Simulation summary

Crystal, System, Functional, Remark, "q_Bader(Br, reacting atom) at the TS [e]"
Nb(110) at a terrace loading of 3.3 Br/nm², "etch step *NbBr3 + *Br → NbBr4(g) (the Nb is an adatom, and takes Br from the terrace), 1.23 nm² cell", r²SCAN+rVV10, other bonds change too, -0.67
Mo(110) at a terrace loading of 3.6 Br/nm², "etch step *MoBr2 + *Br → MoBr3(g) (the Mo is an adatom, and takes Br from the terrace), 1.12 nm² cell", r²SCAN+rVV10, other bonds change too, -0.57
Re(0001) with 3.8 Br per nm² on its terrace, "etch step *ReBr2 + *Br → ReBr3(g) (the Re is an adatom, and takes Br from the terrace), 1.05 nm² cell", r²SCAN+rVV10, other bonds change too, -0.45